{"formula": "isolated slab with 6 metal-atom layers built from bulk ferroelectric Pca21 HfO2 in the (010) orientation", "case": "polar axis c, with 1 HF taken up on each face per 26 Å² cell", "xc": "PBEsol on r2SCAN+rVV10 geometries", "remark": "not checked against measurements", "surface energy (mean of both faces, relative to the crystal and free HF at 0 K) [J/m²]": 0.51, "energy relative to the bulk monoclinic (P21/c) phase and free HF at 0 K [meV per cation]": 199.2, "energy of the crystal that it was cut from relative to the bulk monoclinic (P21/c) phase [meV per cation]": 60.0, "energy change from the bare film (per HF taken up, negative if favorable) [eV]": -2.312}